Computed values

Task: estimate the ωB97M-V//ωB97X-D3(BJ) result for the gas-phase dissociation InH2(NEt2)⁺ → InH(NEt2) + H⁺ (remark: not checked against measurements).
Answer: ΔE<sub>diss</sub>(0 K) 9.40 eV

Task: estimate the ωB97M-V//ωB97X-D3(BJ) result for the gas-phase dissociation ClNO2⁺ (in loosely held pieces) → NO2 + Cl⁺ (remark: not checked against measurements).
Answer: ΔE<sub>diss</sub>(0 K) 3.57 eV

Q: What does ωB97M-V//ωB97X-D3(BJ) give for the gas-phase dissociation HfCpBr⁺ → HfCp + Br⁺ (remark: not checked against measurements)?
A: The ΔE<sub>diss</sub>(0 K) is 9.93 eV.

Task: estimate the ωB97M-V//ωB97X-D3(BJ) result for the CoH(CO)<sub>3</sub>⁺ + CO dissociation channel of isolated CoH(CO)<sub>4</sub>⁺ (remark: not checked against measurements; far from the other functionals; the double hybrid and the other functionals disagree).
Answer: ΔE<sub>diss</sub>(0 K) 0.87 eV

Task: estimate the ωB97M-V//ωB97X-D3(BJ) result for the gas-phase dissociation CuH(vtms)⁺ (rearranged) → Cu(vtms) + H⁺ (vtms: vinyltrimethylsilane) (remark: not checked against measurements).
Answer: ΔE<sub>diss</sub>(0 K) 9.53 eV

Q: What does ωB97M-V//ωB97X-D3(BJ) give for the gas-phase dissociation SiMe2(NHtBu)⁻ → SiMe2⁻ + NHtBu (remark: not checked against measurements)?
A: The ΔE<sub>diss</sub>(0 K) is 3.67 eV.

Task: estimate the ωB97M-V//ωB97X-D3(BJ) result for the gas-phase dissociation CuCl(NH2)⁺ (rearranged) → CuCl⁺ + NH2 (remark: not checked against measurements; the double hybrid and the other functionals disagree).
Answer: ΔE<sub>diss</sub>(0 K) 3.28 eV

Task: estimate the ωB97M-V//ωB97X-D3(BJ) result for MoO<sub>2</sub>(OH)⁻(g) → MoO<sub>2</sub>(g) + OH⁻(g) (remark: not checked against measurements).
Answer: ΔE<sub>diss</sub>(0 K) 5.13 eV

Q: What does ωB97M-V//ωB97X-D3(BJ) give for the gas-phase dissociation Hguan⁺ → CH3CHNC(N(CH3)2)NHCH(CH3)2⁺ + CH3 (parent molecule: N,N'-diisopropyl-N'',N''-dimethylguanidine) (remark: not checked against measurements)?
A: The ΔE<sub>diss</sub>(0 K) is 0.69 eV.

Task: estimate the ωB97M-V//ωB97X-D3(BJ) result for the reaction SbF<sub>3</sub>⁺(g) → SbF<sub>2</sub>(g) + F⁺(g) (remark: not checked against measurements).
Answer: ΔE<sub>diss</sub>(0 K) 10.36 eV

Q: What does ωB97M-V//ωB97X-D3(BJ) give for the gas-phase dissociation Si(SiCl3)Cl⁻ → Si(SiCl3) + Cl⁻ (remark: not checked against measurements)?
A: The ΔE<sub>diss</sub>(0 K) is 2.93 eV.

Task: estimate the ωB97M-V//ωB97X-D3(BJ) result for the gas-phase dissociation CF3CH2I⁻ → CF3⁻ + CH2I (parent molecule: 1,1,1-trifluoro-2-iodoethane) (remark: not checked against measurements).
Answer: ΔE<sub>diss</sub>(0 K) 3.43 eV

Q: What does ωB97M-V//ωB97X-D3(BJ) give for Al(SH)<sub>2</sub>⁻(g) → Al(SH)(g) + SH⁻(g) (remark: not checked against measurements)?
A: The ΔE<sub>diss</sub>(0 K) is 1.93 eV.

Q: What does ωB97M-V//ωB97X-D3(BJ) give for loss of CO⁺ from gaseous RhI(CO)<sub>2</sub>⁺ to leave neutral RhI(CO) (remark: not checked against measurements; a ground state's spin is unsure)?
A: The ΔE<sub>diss</sub>(0 K) is 7.14 eV.

Q: What does ωB97M-V//ωB97X-D3(BJ) give for MoO<sub>2</sub>(NH<sub>2</sub>)⁻(g) → MoO<sub>2</sub>⁻(g) + NH<sub>2</sub>(g) (remark: not checked against measurements)?
A: The ΔE<sub>diss</sub>(0 K) is 3.81 eV.

Q: What does ωB97M-V//ωB97X-D3(BJ) give for the gas-phase dissociation GaMe(iPr)⁺ → Ga(iPr) + CH3⁺ (remark: not checked against measurements)?
A: The ΔE<sub>diss</sub>(0 K) is 5.40 eV.